DFT results

When near-interfacial oxygen vacancy in the SiO₂/Si(001) system (0.1 Å into the Si from interface 1, total charge 0, reaction: Si-Si + HF → Si-F + H-Si) is calculated with r2SCAN+rVV10 + transition-state theory with a kT/h prefactor (remark: one path at one site in one model; not checked against measurements), the log10 of the zero-point-energy-corrected forward reaction frequency in Hz (s⁻¹) at 125 °C is -2.9, the log10 of the zero-point-energy-corrected forward reaction frequency in Hz (s⁻¹) at 400 °C is 3.8, the zero-point-corrected log10 of the reverse reaction rate in s⁻¹ at 125 °C is -10.8 and the zero-point-corrected log10 of the reverse reaction rate in s⁻¹ at 400 °C is -0.9.

When a silicon dangling bond back-bonded to three carbon atoms near the interface of SiO₂ with the (11-20) face of 4H-SiC (0.8 Å into the 4H-SiC from interface 1, total charge 0, reaction: Si-H + H′2 → Si-H′ + HH′) is calculated with HSE06 + transition-state theory with a kT/h prefactor (remark: one path at one site in one model; an end point may not be fully relaxed; this method missed its lab check), the log10 of the zero-point-energy-corrected forward reaction frequency in Hz (s⁻¹) at 125 °C is -20.3 and the log10 of the zero-point-energy-corrected forward reaction frequency in Hz (s⁻¹) at 400 °C is -6.5.